Computed values

r²SCAN + T-matrix and Boltzmann transport predicts that zirconium at a substitutional site (Zr_{C}) in diamond (carbon) (neutral defects at 1e20 cm⁻³) (remark: this method missed its lab check) has a mean phonon-defect scattering rate from the mass change alone (4 THz) of 2.9 ns⁻¹, a mean phonon-defect scattering rate from the mass change alone (6 THz) of 32 ns⁻¹, a mean phonon-defect scattering rate from the mass change alone (8 THz) of 480 ns⁻¹, a mean phonon-defect scattering rate from the mass change alone (12 THz) of 150 ns⁻¹, a mean phonon-defect scattering rate from the mass change alone (16 THz) of 66 ns⁻¹ and a mean phonon-defect scattering rate from the mass change alone (24 THz) of 76 ns⁻¹.
rev-vdW-DF2 predicts that the reaction MoH2Cp2* → MoH2(cyclo[CCHCHCHCH])(Cp)* + H* on Si-terminated tetragonal MoSi2(112) (remark: the surface itself rearranges; the barrier may be too low, as DFT didn't follow the whole path; a much lower path may exist) has a C-H distance in the transition state (breaking bond) of 1.58 Å, a magnitude of the transition state's imaginary frequency (rigid slab) of 568 cm-1, a net Bader charge on the adsorbate in the transition state of -0.70 e and a zero-point correction to the forward barrier of -0.18 eV.
ωB97M-V/SMD//B3LYP-D4 predicts that the intermediate in the aqueous cleavage of the Si-Si bond of Si(SiH3)2(OH)-SiH3 (a cluster model of silicon) by F⁻ (3 further explicit waters, etchant at 1 mol/L, associative path; at this point: adduct) has a Si-Si Wiberg bond order (bond to the leaving group) of 0.95, an intrinsic atomic orbital charge on the central Si of 0.60 e, an intrinsic atomic orbital charge on the leaving Si of 0.36 e and a Si-F Wiberg bond order (new bond) of 0.35.
DFT-HSE06 predicts that Hf-site In near the a-HfO2/a-InGaZn4O7 interface (5.8 Å into the amorphous HfO2 from interface 1, at a site bonded to 7 O, Fermi level at the VBM of amorphous InGaZn4O7, against tetragonal In and hcp Hf) (remark: one site in one model; a hybrid's energy for a metal is a doubtful reference; not checked against measurements) has a formation energy (charge -1) of 8.65 eV.
ωB97X-D3(BJ) gives gaseous HfCl3(NSi2H6)⁻ (doublet, anion of: trichloro(disilylamido)hafnium) a Hirshfeld charge on the Hf atom of 0.42 e, a least positive Hirshfeld charge on one Cl atom of -0.34 e, a most positive Hirshfeld charge on one Cl atom of -0.30 e, a Hirshfeld charge on the disilylamido ligand of -0.49 e, a Hirshfeld spin population on the Hf atom of 0.82 and a lowest Hirshfeld spin population on one Cl atom of 0.03.
RPBE//r²SCAN+rVV10 gives the etch step (*O)3Si(OH) + HF(g) → (*O)3SiF + H2O(g) (HF replacing OH) on a-SiO2 surface, OH coverage 4.1 nm⁻² (site with one Si atom initially bonded to four O atoms (1.60, 1.63, 1.64, 1.64 Å), 1.45 nm² surface cell) (remark: r2SCAN+rVV10 missed its lab check on barriers; one patch of a glass that a learned potential made; one site of one small amorphous model; the surface is metastable, as it has a lower form) an activation barrier (from the adsorbed state) of 1.32 eV, a transition-state energy (relative to the separated reactants) of 1.04 eV and a reverse barrier (from the adsorbed products) of 1.05 eV.
ωB97M-V/C-PCM//B3LYP-D4 gives F⁻-mediated splitting of SiF3-OSi(OH)F2 (SiO2 model cluster) at its Si–O bond under aqueous conditions (1 M etchant, 3 more waters treated explicitly, associative channel) (remark: this method missed its lab check; no saddle was found, so a constrained structure stands in for it) a Gibbs energy of the first transition state relative to the separated reactants (Si-O forms and 2 H transfers, 25 °C) of 5.7 kJ/mol.
DD-r²SCAN predicts that a vacancy on the nitrogen sublattice next to the hydrogen interstitial (V_{N}–H_{i}) in boron nitride (F-43m) (lowest formation energy configuration for each q) (remark: not checked against measurements) has a lowest principal value of the elastic dipole (positive if it expands the crystal) (charge +1, Fermi level at the valence band top) of 1.6 eV, a middle principal value of the elastic dipole (positive if it expands the crystal) (charge +1, Fermi level at the valence band top) of 1.6 eV and a highest principal value of the elastic dipole (positive if it expands the crystal) (charge +1, Fermi level at the valence band top) of 13.6 eV.
PBE0-D3(BJ)//ωB97X-D3(BJ) predicts that the gas-phase dissociative ionization e⁻ + C2F3I → C2F3 + I⁺ + 2 e⁻ (parent molecule: trifluoroiodoethylene) has a thermochemical threshold energy at 0 K of 13.23 eV.
rev-vdW-DF2 predicts that scission of surface-bound C2H5 into surface-bound CH3 and CH2 on the Ni/Si termination of NiSi(111) (remark: this method missed its lab check) has an activation barrier from the adsorbed reactant of 2.23 eV.
ωB97X-D3(BJ) gives gaseous RhFCl2⁺ (quartet, cation of: dichlorofluororhodium) (remark: a ground state's spin is unsure) a lowest Hirshfeld spin population on one Cl atom of 0.45 and a highest Hirshfeld spin population on one Cl atom of 0.52.
PBEsol on HSE06 geometries predicts that a vacancy on the gallium sublattice (V_{Ga}) in wurtzite gallium(III) nitride (P63mc) (charge 0, spin 3/2, about C3v symmetry, nucleus: Ga with 4 N at 1.95 to 1.96 Å, 3.56 Å from the atom with the most spin, mean of 3 alike) (remark: the isotropic part lacks core polarization) has an isotropic ⁶⁹Ga hyperfine coupling a of -3.79 MHz and an axial ⁶⁹Ga hyperfine coupling b (A∥ = a + 2b) of 0.20 MHz.
r²SCAN+rVV10 predicts that antipolar Pbca-HfO2 with 18.8% of the host cations replaced by aluminum and 4.69% of the oxygen sites left vacant to compensate (zero external stress, random alloy modelled by one Hf26Al6O61 SQS) (remark: not checked against measurements) has a shortest edge of the pseudocubic cell of 5.001 Å, a middle edge of the pseudocubic cell of 5.001 Å and a longest edge of the pseudocubic cell of 5.137 Å.
r²SCAN+rVV10 gives polar orthorhombic (Pca21) ZrO2 with Gd on 6.25% of the cation sites and compensating vacancies on 1.56% of the O sites (biaxially strained (-3%) (001) film, single Zr30Gd2O63 SQS, coherent polarization reversal through the tetragonal structure) (remark: not checked against measurements) a switching barrier of 32.5 meV per formula unit, an energy of the reversed state relative to the start, with the dopants left in place of 23.0 meV per formula unit and a spontaneous polarization (half the charge switched along c) of 54.5 μC/cm².
DFT-r2SCAN gives an N dangling bond (backed by three Ga) near the interface of SiO2 on the polar faces of Al0.25Ga0.75N (0.9 Å into the Al0.25Ga0.75N from interface 2, the N face, (000-1), of Al0.25Ga0.75N against SiO2, total charge 0, reaction: N• + H2 → N-H + H) (remark: one path at one site in one model; a route with other bond changes is lower; a higher saddle may be missing; not checked against measurements) a forward barrier of 1.12 eV and a reverse barrier of 1.43 eV.
ωB97M-V//ωB97X-D3(BJ) predicts that the gas-phase dissociative electron attachment e⁻ + TiCl3I → TiCl3 + I⁻ (remark: not checked against measurements; unsure, as CCSD(T) disagrees) has a thermochemical threshold energy at 0 K of -0.90 eV.